First-principles data

reaction Ru(chd)(CO)3* → Ru(chd)(CO)2* + CO* on Ru(0001) precovered with 7.5 NH per nm², 1.59 nm² cell, chd: 1,3-cyclohexadiene; optB88-vdW//rev-vdW-DF2 (remark: the same calculation in rev-vdW-DF2 missed its lab check on clean surfaces' barriers; the top lies below the separated reactants or products); activation energy from the adsorbed reactant -0.02 eV; ETS relative to the gas-phase reactant -2.70 eV; transition-state energy relative to that on the clean surface, both referenced to the gas phase 0.64 eV